MoYB4 (Pbam); r2SCAN+rVV10; net magnetization 0.00 μB per atom
Bi2OSe2 (P4/nmm); r2SCAN+rVV10; net magnetization 0.00 μB per atom
disodium disilicate (Na2Si2O5) (I4_1); DFT (r2SCAN); net magnetization 0.00 μB per atom
Ti2Mg6ScLiC (P3m1); DFT (r2SCAN) (remark: the magnetic order is undecided); net magnetization 0.02 μB per atom
CoPaGe (Pnma); DFT (r2SCAN); net magnetization 0.00 μB per atom
wurtzite gallium monophosphide (P6_3mc); hybrid DFT (HSE06); net magnetization 0.00 μB per atom
strontium tungsten oxide (SrWO4) (I4_1/amd); DFT (r2SCAN); net magnetization 0.00 μB per atom
InMg3AsSe3 (R3m); DFT (r2SCAN); net magnetization 0.00 μB per atom
In4MgP4Te (R3m); r2SCAN+rVV10; net magnetization 0.00 μB per atom
KCsAs (R-3m); r2SCAN+rVV10; net magnetization 0.00 μB per atom
Sr2CaMoO6 (P21/c); DFT (r2SCAN); net magnetization 0.00 μB per atom
NaBiTi2O6 (R3); r2SCANh; net magnetization 0.00 μB per atom
LaTlO3 (Pnma); DFT (r2SCAN); net magnetization 0.00 μB per atom
TiHfSc (Ama2); DFT (r2SCAN) (remark: the magnetic order is undecided); net magnetization 0.00 μB per atom
AsPO4 (R3); r2SCAN+rVV10; net magnetization 0.00 μB per atom
SnCo4MnZr2Sb2 (P3m1); DFT (r2SCAN) (remark: the magnetic order is undecided); net magnetization 0.50 μB per atom
Zr3TaNi2 (Fd-3m); DFT (r2SCAN); net magnetization 0.00 μB per atom
AgUS3 (R3c); DFT (r2SCAN); net magnetization 0.00 μB per atom
MnTlO2 (P-1); r2SCAN+U; net magnetization 0.00 μB per atom
BeW6O12 (R-3); DFT (r2SCAN); net magnetization 0.00 μB per atom
CuNi4CoMn2 (I4/mmm); DFT (r2SCAN); net magnetization 1.44 μB per atom
MgCdTe2 (P-4m2); r2SCAN+rVV10; net magnetization 0.00 μB per atom
NbTiS4 (P-3m1); r2SCAN+rVV10; net magnetization 0.00 μB per atom
Cr5O12 (R-3); r2SCAN+U; net magnetization 0.00 μB per atom